Crystal  Space group  Theory  Remark  Alloy formation enthalpy from the Cmmm parent compounds RuCo3Si8 and RuIr3Si8 [meV per atom]
RuCoIr2Si8  Cmmm  revPBE  doubtful: it includes the strain energy of another functional's geometry  7.321
RuCo2IrSi8  Cmmm  PW91  doubtful: it includes the strain energy of another functional's geometry  -3.937